{"formula": "VGa2O4", "sg": "Imma", "case": "Va_Ga⁰ defect (4-fold site), relative to the pure elements, supercell of 28 atoms", "xc": "AM05", "remark": "doubtful: it includes the strain energy of another functional's geometry", "defect formation energy [eV]": -0.48}
{"formula": "Ca4RhPd3", "sg": "P4/mmm", "case": "Rh_Pd⁰ defect (site 2 of 3), relative to the pure elements, supercell of 32 atoms", "xc": "HSE06 hybrid DFT", "remark": "doubtful: it includes the strain energy of another functional's geometry", "defect formation energy [eV]": 0.68}
{"formula": "SiGe", "sg": "Imm2", "case": "neutral Si vacancy (site 3 of 5), 32-atom cell, Si-rich", "xc": "optB86b-vdW", "remark": "doubtful: it includes the strain energy of another functional's geometry", "defect formation energy [eV]": 2.77}
{"formula": "rhombohedral Ba2BiTaO6", "case": "Bi_Ta⁰ defect, relative to the pure elements, supercell of 40 atoms", "xc": "MACE-MPA-0 (machine-learned potential)", "defect formation energy [eV]": 7.26}
{"formula": "RuPt14Pd", "sg": "P4/mmm", "case": "Va_Pt⁰ defect (site 2 of 5), relative to the pure elements, supercell of 32 atoms", "xc": "r2SCAN meta-GGA", "defect formation energy [eV]": 1.00}
{"formula": "Hf3TaSe8", "sg": "P-3m1", "case": "Ta_Hf⁰ defect (site 2 of 2), relative to the pure elements, supercell of 36 atoms", "xc": "rVV10", "defect formation energy [eV]": 1.90}
{"formula": "CoNi3Cu4", "sg": "P4mm", "case": "Cu_Co⁰ defect, relative to the pure elements, supercell of 32 atoms", "xc": "MACE-MPA-0 (machine-learned potential)", "defect formation energy [eV]": -0.19}
{"formula": "NaTaN2", "sg": "I-42d", "case": "Ta_i⁰ defect, relative to the pure elements, supercell of 32 atoms", "xc": "HSE06 hybrid DFT", "remark": "doubtful: it includes the strain energy of another functional's geometry", "defect formation energy [eV]": 4.10}
{"formula": "GaAl3P2As2", "sg": "Cmm2", "case": "neutral P-on-As antisite, 32-atom cell, from the pure elements", "xc": "DFT (PBEsol)", "defect formation energy [eV]": -0.27}
{"formula": "Sn2Pt2SSe7", "sg": "P1", "case": "Va_Pt⁰ defect (next to 6 Se), relative to the pure elements, supercell of 36 atoms", "xc": "r2SCAN+rVV10", "defect formation energy [eV]": 3.42}
{"formula": "UPd2Al3", "sg": "P6/mmm", "case": "Va_Al⁰ defect, relative to the pure elements, supercell of 36 atoms", "xc": "r2SCAN meta-GGA", "remark": "not the ground state; doubtful: it includes the strain energy of another functional's geometry", "defect formation energy [eV]": 2.67}
{"formula": "HgZn3S3Se", "sg": "R3m", "case": "Va_Se⁰ defect, relative to the pure elements, supercell of 32 atoms", "xc": "HSE06 hybrid DFT", "defect formation energy [eV]": 2.37}
{"formula": "SrZrCu10", "sg": "Pmmm", "case": "H_i⁰ defect, relative to the pure elements, supercell of 24 atoms", "xc": "DFT (PBEsol)", "defect formation energy [eV]": -0.36}
{"formula": "IrAu2Zn5", "sg": "C2/m", "case": "Zn_Au⁰ defect, relative to the pure elements, supercell of 32 atoms", "xc": "vdW-DF2", "remark": "doubtful: it includes the strain energy of another functional's geometry", "defect formation energy [eV]": -0.25}
{"formula": "ScTi5Co6", "sg": "Immm", "case": "Sc_Co⁰ defect (next to 6 Co, 1 Sc and 7 Ti), relative to the pure elements, supercell of 24 atoms", "xc": "r2SCAN+rVV10", "defect formation energy [eV]": 2.97}
{"formula": "In2GaN3", "sg": "Cc", "case": "neutral Li interstitial, 36-atom cell, from the pure elements", "xc": "MS1", "remark": "doubtful: it includes the strain energy of another functional's geometry", "defect formation energy [eV]": 0.71}